{"compound": "cubic BN (F-43m) with Ge on 3.12% of the N sites (2.7×10²¹ cm⁻³)", "system": "periodic array of neutral dopants, at the undoped r2SCAN lattice, site symmetry 3m, no spin-orbit coupling", "method": "DFT-r2SCAN", "remark": "not checked against measurements; another form is close in energy, and other methods may prefer it", "computed ⟨EIB⟩ − EV of the lowest minority-spin gap impurity band [eV]": 2.02, "computed low-energy edge of the first minority-channel impurity band in the forbidden gap, referenced to the valence band edge [eV]": 1.77, "computed top of the lowest minority-spin impurity-derived gap band above Ev [eV]": 2.30, "occupancy of the lowest minority-spin impurity band in the band gap [%]": 100, "PDOS weight on Ge of the lowest minority-spin in-gap impurity state [%]": 35, "fraction of the lowest minority-spin in-gap impurity band localized on the neighbors of Ge [%]": 28}